Computed values

- sinoite (disilicon dinitride oxide), fluorine–oxygen defect pair (F_O–O_N), charge +1, spin 1/2, about C1 symmetry, nucleus: F with 1 Si at 1.66 Å, part of the defect, 2.15 Å from the atom with the most spin: HSE06 (remark: this charge is never the stable one; in a test radical the isotropic part was over 25% off the all-electron value) ¹⁹F isotropic hfc constant 970 MHz, axial component b of the fluorine-19 hyperfine interaction (A∥ = a_iso + 2b) 141 MHz
- the reaction SiH2Cl2* → SiHCl2* + H* on Co/Si-terminated CoSi(100) precovered with 0.6 iPr-dad per nm², 1.56 nm² cell, iPr-dad: 1,4-diisopropyl-1,4-diazabutadiene: optB88-vdW//rev-vdW-DF2 (remark: the same calculation in rev-vdW-DF2 missed its lab check on clean surfaces' barriers) activation barrier for the back reaction starting from separately adsorbed products 0.28 eV, transition-state energy referenced to the vapour-phase reactant -1.57 eV
- rutile SnO2 [P42/mnm], Bi on Sn's site, net spin 1 μB at charge 0 and 0 μB at charge -1: DD-r2SCAN (remark: such values missed their lab check) free-to-bound emission linewidth at 0 K (hole capture in charge state -1) 0.53 eV
- amorphous indium gallium zinc oxide with an atomic ratio of In:Ga:Zn = 1:1:2, In atom (neighbours O at 2.02, 2.11, 2.20, 2.26 and 2.28 Å; nearest metal Zn at 2.96 Å; 2.24 Å from the defect) at an O vacancy with one H 2.1 Å away (charge 0; as H on metal; the missing O was bonded to 1 In, 1 Ga and 2 Zn; the metals nearest to the vacant site are Zn at 1.6 Å, Zn at 1.9 Å, In at 2.2 Å, Ga at 3.0 Å and Ga at 3.5 Å): HSE06 on r2SCAN geometries (remark: not checked against measurements; a learned potential made the glass; it may ionize in a larger cell; this method's Ga and In couplings were 30 to 70% too small in two measured radicals; the isotropic part lacks core polarization; this form is never the stable one in HSE06) ¹¹⁵In isotropic hyperfine coupling constant 210 MHz, ¹¹⁵In A-tensor principal value (smallest by absolute value) 190 MHz, second-strongest principal hyperfine coupling to the indium-115 nucleus 194 MHz, principal hyperfine parameter A_ii of ¹¹⁵In (largest in magnitude) 245 MHz
- amorphous indium gallium zinc oxide with an atomic ratio of In:Ga:Zn = 2:3:1, Zn atom (bonded to 3 O at 1.83 to 1.94 Å), quenched sample no. 6, free of defects: r2SCAN with semicore states (remark: such values missed their lab check; a learned potential made the glass) QCC C_Q for Zn-67 59.1 MHz
- gaseous Zr(O)H2, name: dihydridooxozirconium: r2SCAN-D4//ωB97X-D3(BJ) adiabatic electron affinity EA_ad 1.44 eV
- reaction Si2H6* → 2 SiH3* on Rh(111) precovered with 2.5 Me-amd per nm², 1.57 nm² cell, Me-amd: N,N'-dimethylacetamidinate: optB88-vdW//rev-vdW-DF2 (remark: the same calculation in rev-vdW-DF2 missed its lab check on clean surfaces' barriers; a bond is so stretched that an adsorbate may be little more than its pieces; the path may rise further; only an estimate, as no saddle converged; further bonds break past the saddle) activation barrier for the back reaction starting from separately adsorbed products 4.03 eV
- the aqueous cleavage of the Si-O bond of SiF-O at a corner of the prism Si6O9, on the edge between its two triangles, whose other corners bear H (a cluster model of SiO2) by F⁻, 3 further explicit waters, etchant at 1 mol/L, associative path: ωB97M-V/SMD//B3LYP-D4 (remark: this method missed its lab check) Gibbs free energy change from the separated reactants to the product complex at 25 °C -7.4 kJ/mol
- an O vacancy near the interface of SiO2 on Si0.75Ge0.25(001) strained to Si, 5.7 Å into the amorphous SiO2 from interface 1, total charge 0, reaction: Si-Si + NH3 → Si-NH2 + H-Si: r²SCAN (remark: one path at one site in one model; an end point may not be fully relaxed; may include a change elsewhere in the stack; not checked against measurements) energy of the initial state with respect to the neutral site plus free NH3 -0.38 eV, E_TS − E(site⁰) − E(NH3, gas) 0.81 eV, E_FS − E(site⁰) − E(NH3, gas) -1.45 eV
- perovskite-type SrZrO3 with 1 Ca on the Zr sublattice and 1 vacancy on the O sublattice per 8 formula units, most stable arrangement identified, P1 cell fully relaxed at 0 GPa: HSE06 on r2SCAN+rVV10 geometries (remark: not checked against measurements) calculated band gap E_g 4.2 eV
- monoclinic BiSbTe3 [P2/m], tantalum in an interstitial position, ordered phase of the alloy: r2SCAN+rVV10 (remark: this charge state isn't settled) minimum Ta–Te interatomic distance in charge state +5 2.65 angstrom, minimum Ta–Te interatomic distance in charge state +3 2.74 angstrom, minimum Ta–Te interatomic distance in charge state +2 2.79 angstrom, minimum Ta–Sb interatomic distance in charge state +1 2.76 angstrom, minimum Ta–Te interatomic distance in charge state -1 2.51 angstrom
- cubic trinickel aluminide [Pm-3m], P bound to the Al vacancy: RPBE on rescaled r2SCAN geometries (remark: not checked against measurements; run without spin, though r2SCAN would give the crystal moments) log10 of the vacancy concentration per host atom required to trap 50% of the P at 100 °C -44.9, log10 of the vacancy concentration per host atom required to trap 50% of the P at 400 °C -25.8, log10 of the vacancy concentration per host atom required to trap 50% of the P at 800 °C -16.9